| compound | space group | case | functional | remark | bulk modulus [GPa] |
|---|---|---|---|---|---|
| CoAg2Al | R-3m | - | EAM (force field) | - | 134 |
| ordered Mg0.5Zn0.5Se | P3m1 | - | PBEsol | - | 55 |
| In2GaP3 | Cm | Cm atomic arrangement | MACE-MPA-0 (machine-learned potential) | - | 70 |
| ZrNbB4 | P6/mmm | - | r²SCAN | - | 268 |
| Ta3VC2N2 | P3m1 | - | PET-OMAD-S (machine-learned potential) | - | 295 |
| Sr3Nb2S7 | C2/m | - | PET-OMat-S (machine-learned potential) | - | 71 |
| LaInNi2O6 | R3 | - | PET-OMat-S (machine-learned potential) | - | 119 |
| GeZn3O4 | P4/mmm | - | MACE-MPA-0 (machine-learned potential) | - | 141 |
| Hg3SSeTe | Imm2 | - | PET-OMat-S (machine-learned potential) | - | 40 |
| PdCoSi4 | P4/mmm | - | SevenNet-l3i5 (machine-learned potential) | doubtful: it relaxed to a cell whose proportions differ from the given one's by over 8% | 148 |
| Hf2Si2PBr | P4mm | - | PET-OMAD-S (machine-learned potential) | - | 120 |
| NiMnV2O7 | C2 | - | SevenNet-l3i5 (machine-learned potential) | - | 107 |
| TiMoCo4 | F-43m | - | EAM (force field) | - | 166 |
| Fe2Co3Ni3 | P-4m2 | - | MEAM (force field) | - | 200 |
| BC2As | Pmm2 | - | PBEsol | - | 230 |
| LiPdAl2 | Fm-3m | at 5 gigapascals | PBEsol | - | 135 |